Computed values

- amorphous SiO2 with 4.1 OH/nm², reaction O-H* + Ti(NMe2)4 → O-Ti(NMe2)3* + HNMe2 (Ti(NMe2)4 = tetrakis(dimethylamido)titanium), simulation cell cross-section 1.45 nm²: rev-vdW-DF2//r2SCAN+rVV10 (remark: not checked against measurements; one patch of a glass that a learned potential made; the slab has a lower form) adsorbed-product state energy with respect to the isolated reactants -1.23 eV, ΔE, separated reactants → separated products -1.18 eV, byproduct desorption energy, E_des 0.04 eV
- pseudomorphic Ni/Ag(100): r2SCAN+rVV10 (remark: this method missed its lab check on wetting) energy change per atom on transferring metal from its unstrained bulk to monolayer 1 (negative when it wets) 1.22 eV, energy per atom to add ML 2, referenced to strain-free bulk metal -0.01 eV, energy per atom to add ML 3, referenced to strain-free bulk metal 0.14 eV, change in surface free energy from the first ML at 0 K, with the metal chemical potential set to the bulk metal 2.36 J m⁻², average energy per atom to desorb the whole first monolayer as free atoms 3.62 eV, energy cost per atom of placing the first monolayer in the second layer, with the substrate's top layer above it -0.52 eV